First-principles data

compound & symmetry & functional & remark & result \\
\hline
LiYbAlF₆ & P3̄1c & r²SCAN+SOC & The undoped crystal's own electrons and holes change the coefficient by 10 μV/K or more up to 10²¹ per cm³ at 300 K, up to 10²¹ at 600 K and up to 10²¹ at 900 K, and the second set's often at heavier doping and lower temperature too. Those values, of which some even have their sign reversed, hang on the overlap, and on giving electrons and holes the same relaxation time. r2SCAN can close a real gap. HSE06 gives these bands a gap of 2.28 eV; The holes are so heavy that they may hop rather than move in bands, which the calculation assumes & undoped Seebeck coefficient with scattering by density of states (300 K) -29 μV/K; undoped Seebeck coefficient with scattering by density of states (600 K) -35 μV/K; undoped Seebeck coefficient with scattering by density of states (900 K) -38 μV/K \\
Sr₂MgBiP & Cmc2₁ & HSE06+SOC & - & undoped Seebeck coefficient with scattering by density of states (600 K) 184 μV/K; undoped Seebeck coefficient with scattering by density of states (900 K) 35 μV/K \\
Hg₃BeTe₄ & P4̄3m & HSE06+SOC & - & undoped Seebeck coefficient with scattering by density of states (600 K) -496 μV/K; undoped Seebeck coefficient with scattering by density of states (900 K) -322 μV/K \\
AgRh(SO₄)₂ & C2/m & r²SCAN+SOC & - & undoped Seebeck coefficient with scattering by density of states (900 K) -49 μV/K \\